Computed values

RPBE on rescaled r2SCAN geometries predicts that the V_Ti–P complex in titanium disilicide (TiSi₂) [Fddd, No. 70] (remark: not checked against measurements; a lower, broken-up form of the interstitial isn't counted) has a log10 of the vacancy concentration per host atom required to trap 50% of the P at 100 °C of -30.2, a log10 of the vacancy concentration per host atom required to trap 50% of the P at 400 °C of -16.8 and a log10 of the vacancy concentration per host atom required to trap 50% of the P at 800 °C of -10.6.
RPBE on rescaled r2SCAN geometries gives the bound vacancy–phosphorus pair in iridium (Ir) [Fm-3m, No. 225] (remark: not checked against measurements; the small cell strains the interstitial, raising its energy) a log10 of the vacancy concentration per host atom required to trap 50% of the P at 100 °C of -47.7, a log10 of the vacancy concentration per host atom required to trap 50% of the P at 400 °C of -27.4 and a log10 of the vacancy concentration per host atom required to trap 50% of the P at 800 °C of -18.1.